First-principles data

compound  space group  method  vibrational free energy at 50 K [meV atom⁻¹]  vibrational free energy at 100 K [meV atom⁻¹]  vibrational free energy at 200 K [meV atom⁻¹]  vibrational free energy at 298 K [meV atom⁻¹]  vibrational free energy at 600 K [meV atom⁻¹]  vibrational free energy at 1000 K [meV atom⁻¹]
GaAu2NiO6  No. 15  r2SCAN+U  69  68  59  42  -43  -211
BiCa3N  No. 194  r2SCAN+rVV10  39  35  16  -12  -139  -367
hexagonal rubidium hexafluoromanganate(IV)  -  r2SCAN+U  48  44  27  1  -119  -334
ordered K2.5Na0.5CeS3O12  No. 12  r2SCAN+U  84  81  70  51  -38  -209
Ba(N3)2  P21/m  DFT-r2SCAN  102  99  85  64  -33  -211
montroydite (HgO)  Pnma  r2SCAN+rVV10  42  36  14  -18  -154  -393
TlPt2Se3  P-3m1  DFT-r2SCAN  24  18  -8  -45  -201  -468
PrKSiS4  No. 4  r2SCAN+rVV10  41  37  20  -7  -131  -354
orthorhombic sodium tetrafluoroborate  -  DFT-r2SCAN  77  74  61  41  -55  -236
ullmannite-type NiSbSe  -  DFT-r2SCAN  28  24  5  -26  -164  -406
InZnGeAs3  No. 8  r2SCAN+rVV10  30  25  5  -27  -166  -411
Rh2BaB2  No. 139  DFT-r2SCAN  53  50  36  13  -95  -295
luzonite Ga0.75Al0.25As  -  DFT-r2SCAN  36  33  16  -11  -136  -361
demartinite (potassium hexafluorosilicate)  -  DFT-r2SCAN  59  56  42  21  -83  -276
Mg2NiO4  Imma  r2SCAN+U  80  80  75  64  -1  -142
PtP2O7  P21/c  DFT-r2SCAN  98  97  91  79  11  -128
MnSrF5  No. 15  r2SCAN+U  47  44  29  5  -108  -316
BeZnS2  No. 31  DFT-r2SCAN  56  54  44  25  -70  -254
NiIn2SnO6  R3  r2SCAN+U  64  62  53  37  -49  -220
Cu2GaBS4  I-4  DFT-r2SCAN  51  49  36  14  -91  -287
strontium orthostannate  No. 55  DFT-r2SCAN  55  53  42  23  -74  -260
Sr2Mn3(HPO4)2(PO4)2  P21/c  r2SCAN+U  99  97  88  72  -6  -160
double perovskite neodymium magnesium titanate  -  DFT-r2SCAN  64  62  53  37  -50  -220
MnZrF6  R-3  r2SCAN+U  47  44  28  4  -111  -321